1. Ge2SeS2 [Cc]: PBEsol theoretical smallest valence-to-conduction band gap at the same k-point 1.836 eV
2. Al4PNSb2 [P-4m2]: PET-OMat-S (machine-learned potential) formation energy per atom -0.24 eV/atom
3. SrCaAuSb [F-43m], constrained to the SrCaAuBi lattice: rSCAN theoretical energy gap 0.71 eV
4. Rh3Al5 [Cmm2]: PBEsol (remark: without LO-TO splitting) highest Γ-point phonon frequency 413 cm-1
5. Sc8In [I4/mmm]: PET-OMat-S (machine-learned potential) elastic stiffness c44 35.30 GPa, Hill-averaged Poisson ratio 0.309, polycrystalline longitudinal sound velocity 4.882 km/s, polycrystalline transverse sound velocity 2.567 km/s, θD^el 295.6 K
6. zinc-blende CdS: r²SCAN a-axis lattice constant 5.878 Å, crystallographic density Dx 4.726 g cm⁻³, average nearest-neighbor distance 2.545 Å, mean bond length at the Cd site for 4-fold coordination 2.545 Å [measured: a = 5.82 Å (cubic, X-ray diffraction), density 4.82 g/cm³ (cubic)]
7. ordered In0.5Ga0.5SbO4 [P-1]: HSE06 mean atomic volume 11.5 Å3/atom
8. SrTiIr [P4/nmm]: r²SCAN ρ × λ parallel to the c axis 64.36 10⁻¹⁶ Ω m²
9. NaPbCl3 [Pm]: HSE06 theoretical energy gap 4.44 eV
10. TaVPd10 [C2/m]: HSE06 magnetization M 0.17 μ_B/atom
11. NiCuAl2 [P-6m2]: SOGGA11 formation energy per atom -0.31 eV/atom
12. NaBaTa2O6 [P4/mmm]: PBEsol (remark: without LO-TO splitting) highest Γ-point phonon frequency 776 cm-1
13. MgLa2SiO6 [C2/m], constrained to the MgLa2TiO6 lattice: r²SCAN average nearest-neighbor distance 1.997 Å, average distance from the Si site to its 6 nearest neighbors 1.840 Å
14. LiYPdPb [F-43m]: PBEsol mean atomic volume 19.1 Å3/atom
15. ordered KI0.25Cl0.25Br0.5 [I-4]: PET-OMat-S (machine-learned potential) modulus of rigidity (Hill average) 1.32 GPa, Young's modulus (Voigt–Reuss–Hill average) 3.78 GPa, elastic stiffness c11 10.48 GPa, elastic stiffness c12 8.71 GPa, elastic stiffness c13 8.21 GPa, elastic stiffness c33 8.19 GPa
16. CuGa2S4 [I-4]: PBEsol (remark: without LO-TO splitting) highest Γ-point phonon frequency 352 cm-1
17. ordered Mg0.5Cd0.5S [Pm]: r²SCAN crystallographic density Dx 3.232 g cm⁻³, average nearest-neighbor distance 2.467 Å, a-axis lattice constant 6.884 Å, lattice parameter b 4.364 Å, unit-cell parameter c 7.103 Å, β (conventional cell) 104.8 °
18. ordered GaP0.5Sb0.5 [R3m], under biaxial strain of +2.4% in the (0001) plane: HSE06 theoretical smallest valence-to-conduction band gap at the same k-point 0.193 eV, energy difference ΔE with respect to the unstrained lattice 12.50 meV per atom, average in-plane stress (tensile positive) 3.270 GPa
19. SrCaLa2Au [P4/mmm]: r2SCAN+SOC formation energy per atom -0.25 eV/atom
20. ScZrIn [I4mm]: MACE-MPA-0 (machine-learned potential) (remark: doubtful: it relaxed to a cell whose proportions differ from the given one's by over 8%) incompressibility 78 GPa
21. ZnSc2SnN4 [I-4]: r²SCAN lowest optical phonon frequency at Γ (imaginary shown as negative) 156.4 cm-1, ε∞ (isotropic average) 6.188, direction-averaged n(0) 2.488, ne − no 0.003
22. La2NCl [R-3m]: HSE03+SOC electronic density of states near the Fermi level (within about 0.2 eV) 0.264 states/eV per atom, ⟨vF⟩ 4.485 10⁵ m/s
23. Ca4Pt [Pm-3m], constrained to the Ca4Ni lattice: r²SCAN (remark: without LO-TO splitting) highest Γ-point phonon frequency 235 cm-1
24. TiTaWCu [F-43m]: rSCAN electronic density of states near the Fermi level (within about 0.2 eV) 0.868 states/eV per atom, ⟨vF⟩ 3.375 10⁵ m/s
25. Ni2AuCd [P4/mmm]: PBEsol mean atomic volume 13.9 Å3/atom
26. TlInSeCl6 [I-4], -2.4% axial strain in the [001] direction: PBEsol mean atomic volume 25.5 Å3/atom
27. ScAlN2 [R3m]: PBEsol (remark: without LO-TO splitting) highest Γ-point phonon frequency 687 cm-1
28. ordered Hf0.25Zr0.25Ti0.5TaGe [Amm2], at 8 gigapascals: r2SCAN+SOC electronic density of states near the Fermi level (within about 0.4 eV) 0.496 states/eV per atom
29. In2B2N3As [Pmm2]: r²SCAN (remark: without LO-TO splitting) highest Γ-point phonon frequency 876 cm-1
30. TiTaGe2 [Pmmm]: r²SCAN electronic density of states near the Fermi level (within about 0.2 eV) 0.678 states/eV per atom, ⟨vF⟩ 4.120 10⁵ m/s
31. Ti4ZrV3Ge4 [I-42m]: HSE12s+SOC electronic density of states near the Fermi level (within about 0.4 eV) 0.553 states/eV per atom
32. CaMgPb [P4/nmm], at 2 GPa: rMS-RPBEl electronic density of states near the Fermi level (within about 0.2 eV) 0.191 states/eV per atom